{"formula": "alpha-quartz silicon dioxide", "sg": "P3221", "case": "carbon–sulfur defect pair (C_Si–S_O), charge +1, spin 1/2, about C1 symmetry, nucleus: O with 2 Si at 1.61 Å, 3.29 Å from the atom with the most spin", "xc": "HSE06", "isotropic ¹⁷O HFCC [MHz]": -6.75, "¹⁷O dipolar hyperfine coupling T (A∥ = a_iso + 2T) [MHz]": -1.79, "¹⁷O quadrupole coupling constant [MHz]": -5.29, "η_Q": 0.25, "Voronoi atomic spin population ρ [electrons]": 0.016, "s-orbital spin population in the atom's PAW sphere [electrons]": 0.001}
{"formula": "CpM(cyclo[CH2CH2CHCHCH2CHCHCH]) with M = Ir on Ir(100)", "xc": "optB88-vdW//rev-vdW-DF2", "remark": "the same calculation in rev-vdW-DF2 missed its lab check; an adsorbate's ring lies on the surface, and has nearly left its metal", "formation energy referenced to solid Ir and gas-phase CH4 and H2 [eV]": 10.07}
{"formula": "2H-aluminium nitride", "case": "potassium on the aluminum site (K_Al), total magnetic moment 0 μB for q = 0 and 1 μB for q = -1", "xc": "r²SCAN", "remark": "the spin is unsure; may be a broken-symmetry spin state; this method missed its lab check", "ε(0/-1) − E_v [eV]": 1.16, "E_c − ε(0/-1) [eV]": 3.75}
{"formula": "(111) BaF2", "case": "reaction BaH* + F* + H2(g) → BaH2* + HF(g) at a top Ba atom (originally bonded to 7 F), in-plane supercell area: 1.48 nm2", "xc": "ωB97M-V//r²SCAN+rVV10", "remark": "not checked against measurements", "reaction energy ΔE for taking up the ligand [eV]": 2.40}
{"formula": "gas-phase reaction of NbBr5 with (CH3)2NNH2 to form Nb(CH3N(CH3)NH)Br4 by proton transfer and HBr elimination", "xc": "r²SCAN-D4//ωB97X-D3(BJ)", "remark": "the same calculation in ωB97M-V missed its lab check on activation energies", "activation enthalpy ΔH‡ at 298 K for the singlet pathway from isolated reactants [kJ mol⁻¹]": -18.2}
{"formula": "bond-breaking step (CH3)2NNH2* → N(CH3)2* + NH2* on Rh(111) with a pre-adsorbed (Cp) layer of 1.9 nm⁻²", "case": "periodic surface cell of 1.57 square nanometres", "xc": "rev-vdW-DF2", "N···N distance in the TS, breaking bond [Å]": 1.95, "imaginary frequency of the transition state (magnitude, rigid slab) [1/cm]": 259, "total net Bader charge of the adsorbed species in the TS geometry [e]": -0.07, "zero-point energy correction to the forward activation energy [eV]": -0.09}
{"formula": "HfZrO4", "sg": "Pc", "case": "Al on Zr's site next to Y on Hf's site, polar orthorhombic phase, Hf and Zr in alternate (001) planes, charge -1, spin 1/2, about C1 symmetry, nucleus: Zr with 7 O at 2.03 to 2.31 Å, 4.67 Å from the atom with the most spin", "xc": "r²SCAN on HSE06 geometries", "remark": "this charge is never the stable one", "e²qQ/h (⁹¹Zr) [MHz]": 24.2, "Voronoi atomic spin population ρ [electrons]": 0.001}
{"formula": "GaSb (F-43m) at a substitutional S doping level of 2.7×10²⁰ cm⁻³ (Sb-site dopant fraction x = 1.56%)", "case": "neutral dopants in a periodic supercell, lattice constants fixed at the undoped r2SCAN+rVV10 values, without SOC", "xc": "TASK on r²SCAN geometries", "remark": "not checked against measurements", "Fermi energy measured from the bottom of the conduction band for rigid filling of the undoped host bands with as many electrons [eV]": 0.431, "N(E_F) of the undoped host with rigid bands filled to the same electron concentration [per eV per cm³]": 2e+21}
{"formula": "CuAl2", "sg": "I4/mcm", "case": "cleavage on the (001) plane, C16 structure", "xc": "r²SCAN", "remark": "this method missed its lab check; leaves out plastic flow and lattice trapping", "mode I Griffith fracture toughness [MPa m^0.5]": 0.65}
{"formula": "aqueous cleavage of the Si-N bond of Si(NH2)F2-N(SiH3)2 (a cluster model of silicon nitride) by the HO2⁻ anion with its O-O bond intact", "case": "with 3 extra explicit water molecules and 1 M etchant, via an associative route", "xc": "LC-ωPBE-D3(BJ)/SMD//B3LYP-D4", "remark": "this method missed its lab check", "ΔG of the reactant complex vs. separated reactants (25 °C) [kJ mol⁻¹]": 27.2, "ΔG of the first intermediate (adduct) vs. separated reactants at 25 °C [kJ mol⁻¹]": -27.4, "Gibbs free energy of TS2 (2 H transfers) relative to the separated reactants at 25 °C [kJ mol⁻¹]": -1.3, "Gibbs free energy of the second intermediate (adduct) relative to the separated reactants at 25 °C [kJ mol⁻¹]": -10.2, "Gibbs free energy change for forming the third intermediate (adduct) from the isolated reactants at 25 °C [kJ mol⁻¹]": -0.5, "relative Gibbs energy of intermediate 4 (adduct, 25 °C, separated reactants taken as zero) [kJ mol⁻¹]": -58.1}
{"formula": "reaction Co(tmeda)Cl* → CoCl* + tmeda* on Co(0001)", "case": "tmeda: tetramethylethylenediamine", "xc": "harmonic transition-state theory on rev-vdW-DF2", "remark": "this method missed its lab check on barriers; a pose with a barely broken bond is lower; no saddle, and the path may rise further", "log10 k_fwd (s⁻¹) at 200 °C": 3.2, "log10 k_fwd (s⁻¹) at 300 °C": 5.0, "log10 k_fwd (s⁻¹) at 400 °C": 6.3}
{"formula": "cubic diamond (carbon)", "case": "sulfur–sulfur defect pair (S_C–S_C), q = +1, point group C_2h", "xc": "PBEsol at r²SCAN's lattice", "average distance between the other sulfur atom of the defect pair and 3 neighboring carbon atoms [Å]": 1.710, "mean S–C distance (one S of the defect pair to 3 C neighbours) [Å]": 1.710}
{"formula": "monoclinic zirconium oxide", "case": "chromium on the zirconium site (Cr_Zr), charge -1, spin 3/2, about C1 symmetry, nucleus: Cr with 6 O at 1.93 to 2.23 Å, part of the defect and with the most spin", "xc": "PBEsol on HSE06 geometries", "Voronoi atomic spin population ρ [electrons]": 2.805}
{"formula": "the aqueous oxidation of the Si-As bond of SiF3-AsH2 (a cluster model of arsenic-doped silicon) by H2O2", "case": "3 further explicit waters, etchant at 1 mol/L, multistep oxidation", "xc": "PBE0-D3(BJ)/SMD//B3LYP-D4", "remark": "this method missed its lab check", "ΔG‡(25 °C, largest rise from reactants or any earlier minimum) [kJ mol⁻¹]": 56.0, "lg(k/s⁻¹) per bond from Eyring theory at 25 °C and c(etchant) = 1 mol/L": 3.0}
{"formula": "amorphous gallium zinc oxide with an atomic Ga:Zn ratio of 5:1", "case": "Ga atom (neighbours O at 1.80, 1.81 and 1.86 Å; nearest metal Ga at 2.62 Å; 1.92 Å from the defect) with the most spin in its sphere at an O vacancy holding one H (charge 0; as H on metal; the missing O was bonded to 2 Ga and 1 Zn; nearest metals Ga at 1.6 Å, Ga at 1.9 Å, Zn at 2.3 Å, Ga at 3.0 Å and Ga at 3.3 Å)", "xc": "HSE06 on r²SCAN geometries", "remark": "not checked against measurements; a learned potential made the glass; this method's Ga and In couplings were 30 to 70% too small in two measured radicals; the isotropic part lacks core polarization; this form is never the stable one in HSE06", "A_iso(⁶⁹Ga) [MHz]": 1424, "principal hyperfine parameter A_ii(⁶⁹Ga), smallest by absolute value [MHz]": 1353, "principal ⁶⁹Ga HFCC (middle in magnitude) [MHz]": 1356, "principal ⁶⁹Ga HFCC (largest in magnitude) [MHz]": 1564}
{"formula": "B atom occupying an Ru site in amorphous Ru72B28", "case": "averaged over the different sites", "xc": "PBEsol on r²SCAN geometries", "remark": "not checked against measurements; a learned potential made the glass", "substitutional formation energy referenced to bulk B and bulk Ru [eV]": 0.55}